DFT results

| Compound | Symmetry | System | Functional | Remark | Result |
|---|---|---|---|---|---|
| ordered SnS$_{1.25}$Se$_{0.75}$ | Cm | Cm ordered phase, 54% dissimilar pairs | PBEsol0 | doubtful: it includes the strain energy of another functional's geometry | E$_{rel}$ (reference: Cm ordering, 33% unlike pairs) -3.912 meV/atom |
| Ba3 O9 Sn1 Ti2 | P4/mmm | - | hybrid DFT (HSE06) | - | calculated E$_{g}$^dir 3.276 eV |
| Ba1 Ca1 O6 Ti2 | P4/mmm | - | WC | - | calculated E$_{g}$ 1.84 eV |
| Hf1 Pt1 S4 | P2/m | +1.5% biaxial strain parallel to (100) | PET-MAD-S 1.6+D3(BJ) (machine-learned potential) | - | energy relative to the unstrained structure 3.795 meV/atom; half-trace of the in-plane stress tensor (compression negative) 1.961 GPa |